{"compound": "a shorted capacitor of polar (Pca21) HfO2 (001) between Ir(110) electrodes", "system": "8 cation planes thick, fcc Ir strained to fit the film, abrupt single-domain model, polarization counted from cubic fluorite, polarized from bottom to top, with one O moved from the film's outermost layer into the electrode at the top interface, one per 79 Å², neutral cell", "method": "r2SCAN+rVV10", "remark": "not checked against measurements; an electrode reconstructed; the defect may be spread over several sites", "number of electrons that the defect gives the bottom electrode's own atoms (Bader)": 0.01, "number of electrons that the defect gives the top electrode's own atoms (Bader)": 0.10, "Bader charge of the moved O [e]": -0.86, "depth of the moved O past the electrode's first metal plane [Å]": 1.34}